Simulation summary

crystal  case  functional  remark  In 3d binding energy shift relative to defect-free bulk in the initial-state approximation (single atom 2.9 Å from the defect centre) [eV]  In 3d binding energy shift relative to defect-free bulk in the initial-state approximation (single atom 3.1 Å from the defect centre) [eV]  In 3d binding energy shift relative to defect-free bulk in the initial-state approximation (single atom 3.8 Å from the defect centre) [eV]  In 3d binding energy shift relative to defect-free bulk in the initial-state approximation (single atom 4.3 Å from the defect centre) [eV]  In 3d binding energy shift relative to defect-free bulk in the initial-state approximation (single atom 4.9 Å from the defect centre) [eV]
cubic In$_2$O$_3$  indium-site tungsten next to indium-site zinc, defect charge +2, In site with CN = 6, host d(In–O) = 2.13–2.23 Å  r2SCAN  such values missed their lab check, which had only other elements  0.86  0.73  0.49  0.41  0.86